First-principles data

* H-covered Si(001)-2×1, reaction SiHCl3(g) + H* → SiHCl2* + HCl(g) (exchange with a surface group; the two bonds swap partners) at a surface Si atom, 2.36 nm² cell: transition-state theory on rev-vdW-DF2//r²SCAN+rVV10 (remark: not checked against measurements) log k (base 10, s⁻¹) referenced to the adsorbed state, T = 800 °C 4.6